HSE06-D3(BJ)//r2SCAN+rVV10 predicts that a neutral Y atom on Al's site in AlN(000-1) under H coverage (top layer 75% H-covered, surface cell of 1.00 nm²) (remark: includes a rearrangement of the surface; its k-points omit Γ, so the gap may be too wide) has a theoretical gap of the thin slab with its surface states (with Y in the fourth atomic layer) of 3.72 eV, a highest occupied level of the slab (with Y in the fourth atomic layer, relative to vacuum) of -4.43 eV, a lowest unoccupied level of the slab (with Y in the fourth atomic layer, relative to vacuum) of -0.71 eV, a theoretical gap of the thin slab with its surface states (with Y in the sixth atomic layer) of 3.81 eV, a highest occupied level of the slab (with Y in the sixth atomic layer, relative to vacuum) of -4.57 eV and a lowest unoccupied level of the slab (with Y in the sixth atomic layer, relative to vacuum) of -0.76 eV.

G0W0@ωB97X-D3(BJ)//ωB97X-D3(BJ) predicts that gaseous C6F5 (name: pentafluorophenyl radical) (remark: not checked against measurements) has a binding energy of occupied level 13 (counted from the highest, with levels of like energy grouped) of 18.3 eV, a binding energy of occupied level 14 (counted from the highest, with levels of like energy grouped) of 18.9 eV, a binding energy of occupied level 15 (counted from the highest, with levels of like energy grouped) of 19.8 eV, a binding energy of occupied level 16 (counted from the highest, with levels of like energy grouped) of 20.1 eV, a binding energy of occupied level 17 (counted from the highest, with levels of like energy grouped) of 20.4 eV and a binding energy of occupied level 18 (counted from the highest, with levels of like energy grouped) of 22.2 eV.

DFT-r2SCAN gives brittle cleavage parallel to the (01-12) crystallographic plane of trigonal SiO2 (space group P3_121) (α-quartz-type, split at a 0.23 Å interlayer spacing, exposing O on one half and Si on the other) (remark: not checked against measurements; a lower magnetic state may have been missed; may depend on the slab's thickness; the indices depend on the axes' setting, which may be turned 180° about c from the usual one) a rigid work of separation (both faces together, unrelaxed) of 6.95 J/m² and a rigid work of separation per broken bond of 5.38 eV.

harmonic transition-state theory on rev-vdW-DF2 gives the reaction Co(tmeda)Cl2* → Co(CH3N(CH2)CH2CH2N(CH3)CH3)Cl2* + H* on Si-terminated CoSi2(111) precovered with 6.1 Co per nm² (1.49 nm² cell, tmeda: tetramethylethylenediamine) (remark: this method missed its lab check on clean surfaces' barriers; an adsorbed state may be short-lived; the barrier may be too high, as the path starts above the reactants' lowest state; may be too fast, as any rise to the separated fragments isn't counted) a log10 of the forward rate constant in s⁻¹ (200 °C) of 3.2, a log10 of the forward rate constant in s⁻¹ (300 °C) of 4.6 and a log10 of the forward rate constant in s⁻¹ (400 °C) of 5.6.

PBEsol ΔSCF on HSE06 geometries gives an O atom (bonded to 2 Si at 1.71 to 1.72 Å and 1 Hf at 2.32 Å; 6.2 Å from the defect's centre; 1.4 Å into the amorphous SiO2 from the interface) at interstitial H (charge +1; 1.3 Å into the amorphous HfO2 from the interface) in a stack of amorphous HfO2 on amorphous SiO2 (remark: atoms' shifts narrowly missed their lab check; one small model of the interface; includes a wider rearrangement of the stack; includes this model's interface dipole) a core-level O 1s binding-energy shift (relative to the mean line inside the amorphous HfO2 without the defect) of 2.30 eV, an initial-state part of the O 1s shift (relative to the mean line inside the amorphous HfO2 without the defect) of 1.42 eV and a final-state (screening) part of the O 1s shift (relative to the mean line inside the amorphous HfO2 without the defect) of 0.88 eV.

r2SCAN on HSE06 geometries gives Se substituting for N (Se_N) in β-Si3N4 (charge -2, spin 1/2, on the N site with 3 Si at a mean 1.74 Å, about C1 symmetry, nucleus: Si with 4 N at 1.70 to 1.75 Å, 5.51 Å from the atom with the most spin) (remark: this charge is never the stable one; the isotropic part lacks core polarization) an isotropic ²⁹Si hyperfine coupling a of -17.8 MHz and an axial ²⁹Si hyperfine coupling b (A∥ = a + 2b) of -1.07 MHz.

G0W0 from r2SCAN + r2SCAN relaxation energies gives Ir substituting for Al (Ir_Al) in zincblende AlP (space group F-43m) (remark: spin-orbit coupling matters here, and is left out; less sure for a partly filled d or f shell; a doubtful quasiparticle; not converged with the cell's size; not checked against measurements) a transition level above valence band (+1/0) of 1.36 eV.

HISS gives Al substituting for Y (Al_Y) in cubic Y2O3 (space group Ia-3) (Y site in a shell of 6 O, mean radius 2.28 Å, charge states +2 and +1 with net moments of 2 μB and 1 μB respectively) (remark: such values missed their lab check) a vertical emission energy if radiative (electron capture at charge +2) of 3.84 eV.